First-principles data

MACE-MPA-0 (machine-learned potential) run on cadmium manganese telluride (CdMnTe₂) (space group R3m, #160) (remark: not the ground state) finished: structural energy difference relative to the Pmn21 form = 2.03 meV/atom
r²SCAN run on Ti₃Mo₃C₂N₄ (space group P3̄m1, #164) finished: atomic volume = 10.2 Å³ per atom
PBE run on scandium gallium aluminum oxide (ScGa₂AlO₆) (space group R3, #146) finished: directional harmonic mean hole mass ⟨1/mh*⟩⁻¹ = 2.071 m0
GW (G0W0 from PBE) run on yttrium gallium nitride (Y₃GaN₄) (space group P3m1, #156) finished: computed band gap = 1.48 eV
PBEsol run on LiBiO3 (space group R-3c) finished: atomic volume = 12.0 Å³ per atom
rev-vdW-DF2 run on BN (space group Fmm2, #42), ε_biax = +2.4% in the (010) plane finished: ΔE vs. the undeformed cell = 32.19 meV/atom, average in-plane stress (tensile positive) = 23.00 GPa
HSE06@PBE run on KZnCO₃F (space group P6̄m2, #187) finished: computed Eg^dir = 3.167 eV
PBEsol run on AlH₂F (space group P4/mmm, #123) finished: atomic volume = 10.5 Å³ per atom
GFN1-xTB (tight binding) run on ordered AlP₀.₃₇₅As₀.₆₂₅ (space group Pm, #6) finished: Debye temperature from elastic constants = 369.5 K
LDA run on CuCr2O4 (space group Fd-3m) finished: net magnetization = 0.71 μB per atom [observed: CuCr2O4 (spinel): saturation moment per atom 0.103 μB (4.2 K, at 10 kOe)]
PBE+D3(BJ) run on ZrSSe (space group R3m, #160) finished: atomic volume = 22.8 Å³ per atom
WC run on In2SbP (space group P-4m2), on the lattice of In2AsP finished: computed band gap = 0.00 eV